DFT results

Calculations on Ga on Al's site near the interface of Al2O3 on cation-terminated In0.5Ga0.5As(001) (2.0 Å into the amorphous Al2O3 from interface 2, the lower cation-terminated (001) face of In0.5Ga0.5As against Al2O3, at a site bonded to 4 O) with HISS (remark: one site in one model; shallow levels aren't counted; includes a wider rearrangement of the stack) yield a charge state with the lowest formation energy at every Fermi level in the In₀.₅Ga₀.₅As gap of 0.00 e.